Computed values

Y$_3$Sb$_2$Se [#164] by WC+SOC => electronic density of states near the Fermi level (within about 0.2 eV) 0.312 states/eV per atom
Nb$_2$Mo$_2$CN$_3$ [#156] by DFT (LDA) => electronic density of states near the Fermi level (within about 0.2 eV) 0.267 states/eV per atom
Mg$_2$AuZn$_3$ [#166] by SCAN+rVV10 => electronic density of states near the Fermi level (within about 0.2 eV) 0.232 states/eV per atom
IrB [#129] by DFT-HSE06 => electronic density of states near the Fermi level (within about 0.2 eV) 0.234 states/eV per atom, Fermi-surface average of v$_F$ 6.803 10⁵ m/s
CdPb4SSe4 [I-4m2], on the lattice of CdHg4SSe4 by vdW-DF-cx => electronic density of states near the Fermi level (within about 0.2 eV) 0.117 states/eV per atom
TiRh5 [Cmmm], +2% uniaxial strain along [001], other dimensions held by DFT-HSE06 => electronic density of states near the Fermi level (within about 0.2 eV) 0.666 states/eV per atom, strain energy 6.843 meV/atom, longitudinal stress in uniaxial tension (+) or compression (−) 7.804 GPa
Au$_2$HgGeTe$_4$ [#121] by DFT-HSE06 => electronic density of states near the Fermi level (within about 0.2 eV) 0.031 states/eV per atom
Ti4C [I41/amd] by DFT-HSE06 => electronic density of states near the Fermi level (within about 0.2 eV) 0.628 states/eV per atom
Mg$_3$Cu$_2$Zn [#65] by AM05 => electronic density of states near the Fermi level (within about 0.2 eV) 0.287 states/eV per atom
Zr$_3$N$_2$ [#166], +2.4% uniaxial deformation along [1-100] by DFT-r2SCAN => electronic density of states near the Fermi level (within about 0.2 eV) 0.425 states/eV per atom, strain energy 7.999 meV/atom, longitudinal stress in uniaxial tension (+) or compression (−) 7.358 GPa
YHfPtPd [#216] by BLYP => electronic density of states near the Fermi level (within about 0.2 eV) 0.874 states/eV per atom, Fermi-surface average of v$_F$ 4.347 10⁵ m/s
2H-TaS$_2$, +3% uniaxial deformation along [11-20] by r2SCAN+D3(BJ)-ATM => electronic density of states near the Fermi level (within about 0.2 eV) 0.772 states/eV per atom, strain energy 9.390 meV/atom, longitudinal stress in uniaxial tension (+) or compression (−) 5.035 GPa
Hf4Al [I4/m] by PBEsol+SOC => electronic density of states near the Fermi level (within about 0.2 eV) 1.214 states/eV per atom
Sc$_2$TiN$_3$ [#164], in the Sc$_2$HfN$_3$ lattice by WC => electronic density of states near the Fermi level (within about 0.2 eV) 0.260 states/eV per atom
WTaCu$_2$ [#187], in the TiTaCu$_2$ lattice by rev-vdW-DF2 => electronic density of states near the Fermi level (within about 0.2 eV) 0.724 states/eV per atom, Fermi-surface average of v$_F$ 4.349 10⁵ m/s
YHfZn2 [P4/mmm] by DFT-r2SCAN => electronic density of states near the Fermi level (within about 0.2 eV) 0.637 states/eV per atom, Fermi-surface average of v$_F$ 2.818 10⁵ m/s, isotropically averaged Drude plasma energy 3.278 eV, in-plane Drude plasma frequency 3.756 eV, c-axis unscreened plasma energy 2.007 eV, direction-averaged ρλ 17.92 10⁻¹⁶ Ω m²
TaZr2MoP4 [Pmm2] by r2SCAN+D3(BJ)-ATM => electronic density of states near the Fermi level (within about 0.2 eV) 0.587 states/eV per atom
RhCuAl6 [Fm-3m] by HSE03 (remark: doubtful) => electronic density of states near the Fermi level (within about 0.2 eV) 0.411 states/eV per atom
Sc$_2$Ti$_4$C$_3$ [#12], in the Zr$_4$Sc$_2$C$_3$ lattice by DFT (LDA) => electronic density of states near the Fermi level (within about 0.2 eV) 0.828 states/eV per atom
InLuZn [#189] by rev-vdW-DF2 (remark: doubtful) => electronic density of states near the Fermi level (within about 0.2 eV) 0.409 states/eV per atom
GaAl$_3$N$_2$Bi$_2$ [#35] by DFT (LDA) => electronic density of states near the Fermi level (within about 0.2 eV) 0.220 states/eV per atom
RuRh$_2$Zn [#123] by DFT-HSE06 => electronic density of states near the Fermi level (within about 0.2 eV) 0.446 states/eV per atom, Fermi-surface average of v$_F$ 6.111 10⁵ m/s
PbSi3Ge4 [R3m] by MVS => electronic density of states near the Fermi level (within about 0.2 eV) 0.075 states/eV per atom
CoInSi [#11], under biaxial strain of +3% in the (010) plane, other dimensions fixed by DFT-PBEsol => electronic density of states near the Fermi level (within about 0.2 eV) 0.560 states/eV per atom, strain energy 24.17 meV/atom, mean in-plane normal stress in the tension-positive convention 7.761 GPa
CuY$_2$ScN [#123] by DFT-HSE06 => electronic density of states near the Fermi level (within about 0.2 eV) 0.333 states/eV per atom
SnVSe$_2$Te$_2$ [#156] by DFT-PBEsol => electronic density of states near the Fermi level (within about 0.2 eV) 0.482 states/eV per atom, spin polarisation near the Fermi level -6.88 %, largest atomic spin magnetic moment 1.170 μB
InGa$_4$P$_2$Bi$_3$ [#160] by DFT-r2SCAN => electronic density of states near the Fermi level (within about 0.2 eV) 0.070 states/eV per atom
Hf$_2$TiN$_2$ [#166], under +1.12% shear between [0001] and [1-100] by DFT-r2SCAN (remark: doubtful: the average over energy may be far from the value at the Fermi level itself, and can even change the other way) => electronic density of states near the Fermi level (within about 0.2 eV) 0.401 states/eV per atom
NbHfC [P3m1], on the lattice of NbWC by DFT-HSE06 => electronic density of states near the Fermi level (within about 0.2 eV) 0.594 states/eV per atom, Fermi-surface average of v$_F$ 4.253 10⁵ m/s
Zr$_3$CoNi$_2$Ga$_3$ [#189] by optB86b-vdW => electronic density of states near the Fermi level (within about 0.2 eV) 0.687 states/eV per atom
Sc$_2$HfN$_2$ [#166] by DFT-HSE06 => electronic density of states near the Fermi level (within about 0.2 eV) 0.404 states/eV per atom
MgZnGe [#216] by DFT-PBEsol => electronic density of states near the Fermi level (within about 0.2 eV) 0.183 states/eV per atom, Fermi-surface average of v$_F$ 8.514 10⁵ m/s, VRH shear modulus G 26.02 GPa, VRH Young's modulus 68.50 GPa, c$_{11}$ 88.47 GPa, c$_{12}$ 49.02 GPa